DFT results

| Formula | Case | Method | Remark | Core-level Hf 4f7/2 binding energy (from the vacuum level of the adsorbate-free surface, calibrated to one measured line) [eV] |
|---|---|---|---|---|
| hydroxylated monoclinic HfO2(-111), with 2.3 terminal OH and 2.3 bridging OH per nm² | Hf atom (in C9H17HfN2O3; bonded to 2 N and 3 C, and to 2 O of the surface) of the adsorbed product of the step O-Hf(C5H5)(NMe2)2* + O3 → O-Hf(NMe2)2(C5H5O3)* (earlier: HfCp(NMe2)3 binds at O-H and loses NMe2 as HNMe2), coverage 0.76 per nm² | PBEsol ΔSCF on r²SCAN+rVV10 geometries | its lab check passed, but had no case like this; its calibration, in a metal, may not carry over; the product may have lower forms; less sure for a transition metal in a compound | 20.45 |